A neutral vacant Co site (Va_Co) (12-fold site) in Co₇P₄ (P6̄m2) (33-atom simulation cell, Co-rich chemical potentials) was studied in DFT (PBEsol), where its defect formation energy equals -0.36 eV. Neutral antisite Mg on the Sn sublattice (Mg_Sn) in Mg₂YSnN (P4/mmm) (vs. pure elements, 30 atoms/cell) was studied in PET-OMat-S (machine-learned potential), where its defect formation energy equals 2.02 eV.